Calculated properties

gas-phase protolysis ScCp2Cl + HI → ScCp2I + HCl; ωB97X-D3(BJ); Sc–Cl interatomic distance for the bond that reacts in the first reactant 2.37 angstrom; MBO of the reacting Sc–Cl bond in reactant 1 1.00; net charge on the Sc atom in reactant 1 by Hirshfeld partitioning 0.44 e; H–I bond length (reacting bond, second reactant) 1.61 angstrom; H–I Mayer bond order in the second reactant (reacting bond) 0.99
HBr on hexagonal La₂O₃(0001) after fluorination, bearing 15.0 F per square nanometre, coverage 0.83 per nm², reacted: split into Br (on La) and H (on F), 1 Br-H bond opened; RPBE-D3//r2SCAN+rVV10 (remark: not checked against measurements; one of several forms of this termination; the surface is metastable, as it has a lower form; other products may be lower); reaction energy for chemisorption from the gas, with reaction at the surface (negative = exothermic) -0.40 eV
N on O's site near the interface of amorphous HfO2 on amorphous InGa3Zn2O8, 1.1 Å into the amorphous HfO2 from interface 1, at a site bonded to 3 Hf; DFT-HSE06 (remark: one site in one model; a metastable level; includes a wider rearrangement of the stack; not converged with the cell's size; this method missed its lab check); (+1/0) charge transition level above the VBM of amorphous InGa₃Zn₂O₈ 2.48 eV; E_C − E_t (+1/0, a-InGa₃Zn₂O₈) 0.38 eV; (+1/0) charge transition level above the VBM of amorphous HfO₂ 1.93 eV; E_C − E_t (+1/0, a-HfO₂) 3.62 eV
6-layer stack of BN in Ab Bc Ab Ca Ab Bc stacking, sites lettered from the bottom, anions in capitals; HSE06 on r2SCAN+rVV10 geometries (remark: not checked against measurements); mean electrostatic potential at the atomic positions in layer 2 referenced to that in layer 1 (bottom layer counted first) 130.7 mV; mean electrostatic potential at the atomic positions in layer 3 referenced to that in layer 2 (bottom layer counted first) -113.3 mV; mean electrostatic potential at the atomic positions in layer 4 referenced to that in layer 3 (bottom layer counted first) -115.1 mV; mean electrostatic potential at the atomic positions in layer 5 referenced to that in layer 4 (bottom layer counted first) 112.8 mV; mean electrostatic potential at the atomic positions in layer 6 referenced to that in layer 5 (bottom layer counted first) 91.1 mV
adsorbate-free GaSb(110), reaction AsH3(g) → AsH2* + H* (dissociative adsorption; AsH2 goes to the Ga atom and H to the Sb atom) at two bonded surface atoms (bare Ga and bare Sb), 1.58 nm² cell; HSE06-D3(BJ)//r2SCAN+rVV10 (remark: not checked against measurements); reactant adsorption energy (negative if bound) -0.83 eV; overall reaction energy, from the separated reactants to the product -0.38 eV
gas-phase addition Mo((CH3)3CN)2Cl2 + H2 → MoH((CH3)3CNH)((CH3)3CN)Cl2; ωB97M-V//ωB97X-D3(BJ) (remark: not checked against measurements); ΔH‡(298 K) relative to separated reactants on the singlet surface 143.6 kJ/mol
Σ21 (4-21)[11-2] symmetric tilt grain boundary in rock-salt ZrN; LAK + Landauer transport (remark: the same calculation in r2SCAN missed its lab check on pure metals' clean boundaries); resistance-area product 1.76 fΩ m²; average reflection probability R 66.3 %; specific Landauer conductance (per unit area) 0.3764 ×10¹⁵ S/m²
polar orthorhombic hafnium oxide (Pca2₁), V_{O}-Al_{Hf}, charge 0, spin 1/2, on the O site with 4 Hf at a mean 2.18 Å, about C1 symmetry, nucleus: Hf with 6 O at 2.03 to 2.22 Å, 3.5 Å from the atom with the most spin; DD-PBE0 on HSE06 geometries (remark: hardly checked against measurements for such a metal; the electron may be partly the host's own; the orbital term is left out, and may be large; the isotropic part lacks core polarization); isotropic component of the ¹⁷⁷Hf hyperfine tensor 110 MHz; dipolar ¹⁷⁷Hf hyperfine coupling constant T (A∥ = a_iso + 2T) 11.7 MHz